r²SCAN+rVV10 run on As4Be4LiRb3 (P-3m1, no. 164) finished: formation enthalpy = -0.51 eV atom⁻¹